{"formula": "Sb at the Σ7 (321)[-111] symmetric tilt grain boundary in bcc Mo", "case": "substituting on the most compressed Mo site, one solute atom per 0.93 nm²", "xc": "DFT-r2SCAN", "remark": "this method missed its lab check", "impurity segregation energy with respect to the substitutional position in bulk Mo (negative = attractive) [eV]": -0.63}